r2SCAN+rVV10 predicts that orthorhombic Mg3FeO4 [Cmmm] (remark: not the ground state) has a magnetic moment of 0.00 μB per atom.

HSE12s predicts that tetragonal FeCu12In3 [P4/mmm] (+1.5% uniaxial deformation along [100]) has an average DOS within approximately ±0.4 eV of the Fermi level of 0.244 states/eV per atom, a spin polarization ratio near the Fermi energy of -8.35 % and a largest single-site spin moment (m_max) of 3.563 μ_B.

N12 predicts that tetragonal Co3GaAl2 [I4/mmm] (I4/mmm-type order, 67% pairs of dissimilar atoms) has a reflectance at 589 nm of 49.87 %, a 589 nm refractive index of 2.705, a 589 nm extinction coefficient of 2.803, a 193 nm refractive index of 2.586 and a 193 nm extinction coefficient of 2.507.

vdW-DF3-opt2 gives 2H-molybdenum ditelluride [P63/mmc] (ε_biax = +0.75% in the (11-20) plane) a reciprocal of the direction-averaged inverse hole effective mass of 1.365 mₑ.

PET-OMat-S (machine-learned potential) gives tetragonal SrFeAlSe4 [P4/nbm] (under 2 GPa) a volume per atom of 25.7 Å3/atom.

HSE06+D3(BJ) gives monoclinic Ge2S3Se [Cm] a calculated bandgap of 2.72 eV.

HSE06+BSE predicts that triclinic InTeO3H [P-1] has a median optical excitation energy of 6.273 eV.

DFT-r2SCAN predicts that HfZrCdC [Amm2] has a volume per atom of 17.4 Å3/atom.

HSE06+D3 gives orthorhombic C6H3I3 [P212121] (under 4.5 GPa) a calculated lowest direct bandgap of 3.622 eV.

MACE-MPA-0 (machine-learned potential) gives tetragonal HgSnBi [I4mm] an elastic stiffness c11 of 35.59 GPa, an elastic stiffness c12 of 22.33 GPa, an elastic stiffness c13 of 23.39 GPa, an elastic stiffness c33 of 26.71 GPa and an elastic stiffness c44 of -2.57 GPa.

DFT-HSE06 predicts that hexagonal TaWIr6 [P-6m2] has an average DOS within approximately ±0.2 eV of the Fermi level of 0.311 states/eV per atom.

DFT-r2SCAN predicts that monoclinic MgPd2O3 [C2/m] has an enthalpy of formation of -1.22 eV per atom.